{"compound": "rutile TiO2", "lab value": "size of the birefringence = 0.279 (rutile, single crystal, at 650 nm), refractive index = 2.903 (rutile, at 589 nm, higher of two principal indices)", "method": "r2SCAN with independent particles and G0W0's gap, at long wavelengths", "long-wave birefringence by independent particles": 0.185, "long-wave refractive index by independent particles": 2.45}